Simulation summary

Compound; Space group; System; Functional; Result
CuAg2BaF8; I-4, No. 82; -; DFT (r2SCAN); volume per atom 14 Å^3/atom
C7H4Br2O; P21/m; -1.5% biaxial strain in the (010) plane; r2SCAN+D3(BJ); "direction-averaged hole mass mh (harmonic mean) 1.228 m_e; strain energy 0.641 meV/atom; mean in-plane normal stress in the tension-positive convention -0.558 GPa"